Simulation summary

Formula, Symmetry, System, Method, Remark, Result
"TS2 (aqueous In–P cleavage by OH⁻, InCl2(H2O)-PH2 cluster model of InP)", -, "3 further explicit waters, etchant at 1 mol/L, hydrolysis; at this point: In-P breaks", B3LYP-D4/C-PCM, -, In–P_LG distance (LG: leaving group) 3.334 angstrom; magnitude of the unstable-mode frequency 46 1/cm
D022 Al3Ta, I4/mmm, D022 structure, r2SCAN with spin–orbit coupling + Boltzmann transport, the same calculation in r2SCAN missed its lab check, "phonon-limited electrical resistivity along a at 373 K 36.2 μΩ·cm; phonon-limited electrical resistivity along c at 373 K 49.3 μΩ·cm; phonon-limited electrical resistivity at 373 K, averaged over directions 39.7 μΩ·cm"